formula & case & theory & remark & log10 of the reverse rate constant in s⁻¹ (250 °C) \\
\hline
bare Ru(0001) slab & reaction Ru(acac)2(CO)2 → Ru(acac)2(CO)* + CO* (Ru(acac)2(CO)2 = bis(acetylacetonato)dicarbonylruthenium) at a full inhibitor layer of acetylacetone (enol) (bound by Hacac → C5H7O2* + ½ H2; 2.5 per nm²), A = 1.57 nm², P = 10 Pa & transition-state theory on r2SCAN+rVV10 & not checked against measurements; a higher saddle may lie on the way; from a constrained structure, not a true saddle; other bonds change too; with estimated vibrations & 11.7 \\